Calculated properties

PtCuSb (No. 216) by HSE06 => density of states within about 0.2 eV of the Fermi level 0.365 states/eV per atom, mean Fermi velocity 11.22 10⁵ m/s
CuCaSrN (No. 63) by r²SCAN+D3(BJ)-ATM => formation energy -0.53 eV per atom